Crystal	Space group	Functional	Result	observed
Fe1 Ni2 O6 Sb1	R3	DFT (PBE)	formation energy per atom -0.98 eV per atom	-
ZrMoN2	P-3m1	DFT (PBE)	average volume per atom 11.1 Å³ per atom	-
ZB GaAs	-	DFT (PBE)	calculated band gap 0.16 eV	band gap 1.4 eV (zincblende)
N1 Se1 Ta1	P2₁/c	DFT (PBEsol)	average volume per atom 14.3 Å³ per atom	-